Simulation summary

rev-vdW-DF2 predicts that CH3CH2OH on Mo(110) at an initial Cp coverage of 2.3 nm⁻² (1.75 nm² cell) has a closest O(ads)–Mo(surf) contact of 2.40 Å, a longest C–H bond in the adsorbed species of 1.11 Å, a r(C–C) within the adsorbate of 1.51 Å, a C–O bond length in the adsorbate of 1.45 Å and an O–H bond length in the adsorbate of 1.00 Å.